Simulation summary

RPBE on r2SCAN geometries run on bare monoclinic HfO2(-111), one impact of a neutral 25 eV Kr atom, incident along the normal, aimed at a point 0.1 Å from the highest Hf atom, on a line that passes 1.69 Å from O at the top and 0.10 Å from Hf 0.9 Å below the top, slab at 0 K, at the moment of the greatest force on the projectile (remark: not checked against measurements; one trajectory, not a mean) finished: P.E. w.r.t. the resting slab and a non-interacting projectile = 19.02 eV
PBEsol on r2SCAN geometries run on dimerized Si(100) (2×1) with a single Br chemisorbed on every dimer atom, one impact of a neutral 25 eV Ar atom, normal incidence, aimed at a point 0.1 Å from the middle of the widest gap between the top atoms, trajectory passing 1.90 Å from a Si atom 1.2 Å below the top and 0.15 Å from a Si atom 2.5 Å below the top, slab at 0 K, at peak force on the projectile (remark: not checked against measurements; one trajectory, not a mean) finished: P.E. w.r.t. the resting slab and a non-interacting projectile = 12.86 eV
PBEsol on r2SCAN geometries run on self-standing graphene sheet, one impact of a neutral 25 eV Kr atom, 0 K slab, normal-incidence trajectory whose line lies 1.10 Å and 1.11 Å from two C atoms at the top, taken at the projectile's force maximum (remark: not checked against measurements; one trajectory, not a mean) finished: P.E. w.r.t. the resting slab and a non-interacting projectile = 10.52 eV
PBEsol on r2SCAN geometries run on amorphous SiO2 with 1.4 free OH per nm², one impact of a neutral 50 eV Ar atom, incident at 55° from the normal, on a line that passes 1.36 Å from O 3.6 Å below the top and 1.60 Å from O 4.2 Å below the top, slab at 0 K, at the moment of the greatest force on the projectile (remark: not checked against measurements; one trajectory, not a mean; a learned potential made the glass) finished: P.E. w.r.t. the resting slab and a non-interacting projectile = 19.55 eV
r2SCAN run on dimerized Ge(100) (2×1) with a single Cl chemisorbed on every dimer atom, one impact of a neutral 25 eV Ar atom, incident along the surface normal, on a trajectory passing 0.90 Å from the Cl atom 2.0 Å above the top and 0.65 Å from the Ge atom at the top, substrate at 0 K, at the moment of maximum force on the projectile (remark: not checked against measurements; one trajectory, not a mean) finished: P.E. w.r.t. the resting slab and a non-interacting projectile = 10.24 eV
r2SCAN+rVV10 on r2SCAN geometries run on reconstructed, unterminated β-Si3N4(0001) slab, one impact of a neutral 25 eV Ar atom, normal-incidence trajectory aimed 0.1 Å off the highest atom (N), 0.10 Å from N at the top and 1.47 Å from Si at depth 0.6 Å below the top, slab at 0 K, at the moment the force on the projectile is greatest (remark: not checked against measurements; one trajectory, not a mean) finished: P.E. w.r.t. the resting slab and a non-interacting projectile = 9.75 eV
PBEsol on r2SCAN geometries run on clean (100) surface of TiN, one impact of a neutral 25 eV H atom, perpendicular impact, aimed 1.08 Å laterally from a surface N at the very top and 1.12 Å from a Ti atom 0.2 Å beneath the top, 0 K slab, at the instant of greatest force on the projectile (remark: not checked against measurements; one trajectory, not a mean; leaves out the loss to the electrons, which may be larger) finished: P.E. w.r.t. the resting slab and a non-interacting projectile = 19.41 eV
RPBE on r2SCAN geometries run on clean Si0.5Ge0.5(100) with the p(2×2) buckled-dimer reconstruction, one impact of a neutral 5 eV H atom, normal incidence, impact parameter 0.80 Å to a topmost Ge and 1.81 Å to a second Ge 1.5 Å below the top, T = 0 K, at maximum force on the projectile (remark: not checked against measurements; one trajectory, not a mean) finished: P.E. w.r.t. the resting slab and a non-interacting projectile = 2.70 eV
r2SCAN+rVV10 on r2SCAN geometries run on amorphous Al2O3 (bare surface), one impact of a neutral 15 eV Ar atom, normal incidence, aimed at a point 0.1 Å from the middle of the widest gap between the top atoms, trajectory passing 0.60 Å from O 1.6 Å below the top and 1.78 Å from Al 1.7 Å below the top, slab at 0 K, at peak force on the projectile (remark: not checked against measurements; one trajectory, not a mean; a learned potential made the glass) finished: P.E. w.r.t. the resting slab and a non-interacting projectile = 5.44 eV